According to r²SCAN (VASP, four layers), a +2%-strained iron (110) surface with adsorbed O atoms has a O adsorption energy at 1/4 ML of -3.70 eV and a O adsorption energy from 1/4 to 1/2 ML of -2.51 eV.